[r²SCAN+D4] As2O3 (space group P21): density ρ = 4.08 g/cm3, formation energy with respect to competing phases = 6 meV atom⁻¹ [observed: As2O3 (cubic, Fd-3m): density 3.86 g/cm³]
[r2SCAN] ZrScAcBaO6 (space group No. 1): density ρ = 6.90 g/cm3, cohesive energy = 6.92 eV per atom
[r2SCAN] GaBe2C (space group No. 164): density ρ = 4.14 g/cm3, formation energy with respect to competing phases = 219 meV atom⁻¹, cohesive energy = 4.51 eV per atom, density of states at the Fermi energy = 0.15 per eV per atom
[r²SCAN+rVV10] TlNbSe3 (space group Cmc21): density ρ = 6.67 g/cm3, formation energy with respect to competing phases = 57 meV atom⁻¹, cohesive energy = 4.17 eV per atom, density of states at the Fermi energy = 0.12 per eV per atom
[r2SCAN] Bi3SbAs2 (space group Cmc21): density ρ = 7.83 g/cm3, formation energy with respect to competing phases = 57 meV atom⁻¹, cohesive energy = 2.48 eV per atom
[r²SCAN+rVV10] Li3B2 (space group No. 166): density ρ = 1.06 g/cm3, cohesive energy = 3.62 eV per atom, density of states at the Fermi energy = 0.234 per eV per atom
[r²SCAN+rVV10] Cs3AgZnGaSb3 (space group P-6): density ρ = 5.12 g/cm3, formation energy with respect to competing phases = 21 meV atom⁻¹, cohesive energy = 2.54 eV per atom
[r2SCAN] Zr5Si3B (space group No. 193): density ρ = 5.80 g/cm3, formation energy with respect to competing phases = 79 meV atom⁻¹, cohesive energy = 6.28 eV per atom, density of states at the Fermi energy = 0.61 per eV per atom